hybrid DFT (HSE06) gives beta-distrontium silicate a complexity factor of the electrons in HSE06 of 1, an electron mass in HSE06, in the lightest direction of 0.40 mₑ, an electron mass in HSE06, in the heaviest direction of 0.47 mₑ, a least vertical distance from the electrons' band to the next, near its edge, in HSE06 of 1.06 eV, an assured complexity factor of the electrons in HSE06 of 1 and an assured density-of-states mass of the electrons in HSE06 of 0.43 mₑ. hybrid DFT (HSE06) gives strontium magnesium tungstate (Sr<sub>2</sub>MgWO<sub>6</sub>) in I4/m a complexity factor of the electrons in HSE06 of 4.5, an electron mass in HSE06, in the lightest direction of 0.96 mₑ, an electron mass in HSE06, in the heaviest direction of 1.94 mₑ, a least vertical distance from the electrons' band to the next, near its edge, in HSE06 of 0.03 eV, an assured complexity factor of the electrons in HSE06 of 1.5 and an assured density-of-states mass of the electrons in HSE06 of 2.49 mₑ.